antipolar o-Hf0.5Zr0.5O2 (Pbca) with Ge substituted at 6.25% of the cation sites, lattice-matched to the polar phase's (001) plane under +1% biaxial strain, own minimum-energy orientation, cation disorder from a single Hf15Zr15Ge2O64 SQS by HSE06 on r2SCAN+rVV10 geometries (remark: not checked against measurements) → highest filled level relative to the polar Pca21 film's (aligned at the anions) 0.14 eV, lowest empty level relative to the polar Pca21 film's (aligned at the anions) -0.51 eV
antipolar Pbca phase of ZrO2, εxx = εyy = +1% referred to the polar phase's (111) plane, this phase's own lowest-energy orientation by HSE06 on r2SCAN+rVV10 geometries (remark: not checked against measurements) → highest filled level relative to the polar Pca21 film's (aligned at the anions) -0.10 eV, lowest empty level relative to the polar Pca21 film's (aligned at the anions) -0.21 eV
Ce-substituted ZrO2 with the tetragonal P42/nmc structure and an Ce cation fraction of 6.25%, lattice-matched to the polar phase's (001) plane under +1% biaxial strain, own minimum-energy orientation, cation disorder from a single Zr30Ce2O64 SQS by HSE06 on r2SCAN+rVV10 geometries (remark: not checked against measurements) → highest filled level relative to the polar Pca21 film's (aligned at the anions) -0.19 eV, lowest empty level relative to the polar Pca21 film's (aligned at the anions) 0.07 eV
Ca-doped monoclinic Hf0.5Zr0.5O2 (P21/c) with Ca on 3.12% of cation sites and charge-compensating vacancies on 1.56% of O sites, lattice-matched to the polar phase's (001) plane under 0% biaxial strain, own minimum-energy orientation, cation disorder from a single Zr16Hf15CaO63 SQS by HSE06 on r2SCAN+rVV10 geometries (remark: not checked against measurements) → highest filled level relative to the polar Pca21 film's (aligned at the anions) -0.06 eV, lowest empty level relative to the polar Pca21 film's (aligned at the anions) 0.18 eV
monoclinic (P21/c) HfO2, clamped to the polar phase's (111) plane at +3% biaxial strain, in its own lowest orientation by HSE06 on r2SCAN+rVV10 geometries (remark: not checked against measurements) → highest filled level relative to the polar Pca21 film's (aligned at the anions) -0.15 eV, lowest empty level relative to the polar Pca21 film's (aligned at the anions) -0.34 eV
gadolinium-doped tetragonal Hf0.5Zr0.5O2 (space group P42/nmc) with Gd on 6.25% of its cation sites and compensating vacancies on 1.56% of its O sites, lattice-matched to the polar phase's (111) plane under +3% biaxial strain, own minimum-energy orientation, cation disorder from a single Hf15Zr15Gd2O63 SQS by HSE06 on r2SCAN+rVV10 geometries (remark: not checked against measurements; the tetragonal cell is distorted, and is tetragonal only on average; 4f levels left out) → highest filled level relative to the polar Pca21 film's (aligned at the anions) -0.02 eV, lowest empty level relative to the polar Pca21 film's (aligned at the anions) 0.50 eV
polar orthorhombic ZrO2 with Ge substituting for 6.25% of the cations, lattice-matched to the polar phase's (001) plane under +2% biaxial strain, own minimum-energy orientation, cation disorder from a single Zr30Ge2O64 SQS by HSE06 on r2SCAN+rVV10 geometries (remark: not checked against measurements) → highest filled level relative to the polar Pca21 film's (aligned at the anions) -0.02 eV, lowest empty level relative to the polar Pca21 film's (aligned at the anions) -0.04 eV
polar orthorhombic (Pca21) ZrO2 with Y on 6.25% of the cation sites and compensating vacancies on 1.56% of the O sites, clamped to the polar phase's (001) plane at -2% biaxial strain, in its own lowest orientation, one quasi-random Zr30Y2O63 cell by HSE06 on r2SCAN+rVV10 geometries (remark: not checked against measurements) → highest filled level relative to the polar Pca21 film's (aligned at the anions) -0.07 eV, lowest empty level relative to the polar Pca21 film's (aligned at the anions) -0.05 eV